optB88-vdW//rev-vdW-DF2 predicts that the reaction Rh(EtCp)(cod)* → Rh(cod)* + (EtCp)* on Rh(211) precovered with 7.3 CO per nm² (1.78 nm² cell, cod: 1,5-cyclooctadiene) (remark: the same calculation in rev-vdW-DF2 missed its lab check on clean surfaces' barriers) has an activation barrier from the adsorbed reactant of 0.68 eV and an energy of the transition state relative to the gas-phase reactant of -1.41 eV.

RPBE on r2SCAN geometries predicts that one impact of a neutral 25 eV Ar atom on fluorinated monoclinic HfO2(-111), with 18.3 F per nm² (incident at 55° from the normal, on a line that passes 1.85 Å from F 1.2 Å above the top and 0.91 Å from F 0.9 Å above the top, slab at 0 K, at the moment of the greatest force on the projectile) (remark: not checked against measurements; one trajectory, not a mean) has a potential energy (relative to the slab at rest and the projectile far away) of 12.06 eV.

ωB97X-D3(BJ) predicts that the gas-phase protolysis MoO2(acac)2 + HCl → MoO2(acac)Cl + Hacac (Hacac: acetylacetone (enol), acac: acetylacetonate) has an activation entropy at 298 K and 1 bar (from separated reactants, singlet path) of -137.0 J/(mol K) and a zero-point contribution to the activation enthalpy (from separated reactants, singlet path) of 3.5 kJ/mol.

r2SCAN+rVV10 predicts that a fluorine adatom on aluminum (110) has a distance to the nearest Al atom (at its lowest site) of 1.67 Å, a height above the clean surface's outermost atom (at its lowest site) of 1.88 Å, a Bader charge (at its lowest site) of -0.92 e and a magnitude of its Hirshfeld spin moment (at its lowest site) of 0.00 μB.